DFT results

α-cristobalite SiO₂(101) surface with 4.9 single silanol groups per nm², band of the B-O stretch of O bonded to B and Hf (mixed with the B-O stretch of OH bonded to B and Hf; B-O stretch of O bonded to B and Si; one mode per cell) at the reacting site after the step B-O-H* + HfCl4 → B-O-HfCl3* + HCl (earlier: BCl3 binds at O-H and loses Cl as HCl, then H2O replaces the grafted group's Cl with OH, releasing HCl (twice)), 1.6 nm² surface cell by DFT (PBEsol) (remark: not checked against measurements; the product may have lower forms) => infrared intensity per cell for polarization perpendicular to the surface 47 km/mol
a-InGaZnO₄ surface at a coverage of 6.9 OH/nm², band of the Ga-O stretch of OH bonded to Ga (one mode per cell) at the reacting site after the step O-SiH3* + H2O → O-SiH2(OH)* + H2 (earlier: SiH3(NiPr2) binds at O-H and loses NiPr2 as HNiPr2), 1.2 nm² surface cell by DFT (PBEsol) (remark: not checked against measurements; one small patch, and a learned potential made the glass; the product may have lower forms; rough, from few k-points) => per-cell infrared absorption intensity summed over x and y in the surface plane 63 km/mol
β-phase Si₃N₄ (0001) surface with areal densities of 6.0 NH₂/nm² and 6.0 NH/nm², band of the Mo-N stretch of N bonded to Mo and Si (mixed with the twist of NH2 bonded to two Si; Si-N stretch of N bonded to Mo and Si; one mode per cell) at the reacting site after the step N-MoF5* + N2H4 → N-MoF4(NHNH2)* + HF (earlier: MoF6 binds at N-H and loses F as HF; one surface proton had also moved), 1.5 nm² surface cell by DFT (PBEsol) (remark: not checked against measurements; the product may have lower forms; rough, from few k-points) => per-cell infrared absorption intensity summed over x and y in the surface plane 120 km/mol
otherwise H-passivated (110) surface of Si, band of the Si-H stretch of SiH bonded to Ge and two Si (one mode per cell) at the reacting site after the step SiHCl3(g) → SiHCl2* + Cl* (at two bonded surface atoms (bare Ge and bare Ge)), 1.3 nm² surface cell by DFT (PBEsol) (remark: not checked against measurements; the product may have lower forms) => infrared intensity per cell for polarization perpendicular to the surface 2.4 km/mol